compound & case & theory & remark & result \\
\hline
slab model of the orthorhombic Pca21 HfO$_2$ (010) surface (free-standing, 4 cation layers) & polar c axis, 2 O replaced with F (2 F per O) on each face of a 26 Å² surface cell & r2SCAN+rVV10 & not checked against measurements; it may have no barrier to the lower form; only metastable & average bond length of 2-fold coordinated F at the surface with the lower vacuum level 2.12 angstrom; mean Bader charge on F atoms coordinated by 2 cations on the lower-vacuum-level face -0.74 e; average bond length of 4-fold coordinated O at the surface with the lower vacuum level 2.19 angstrom; mean Bader charge on O atoms coordinated by 4 cations on the lower-vacuum-level face -1.33 e \\
the reaction Mo(HF)NF2* → MoNF2* + HF* on Mo/N-terminated β-Mo2N(001) & - & harmonic transition-state theory on RPBE//rev-vdW-DF2 & a lower minimum than the products' lies just after the saddle & log10 of the reverse rate constant in s⁻¹ at 300 °C, per site at unit coverages 12.1 \\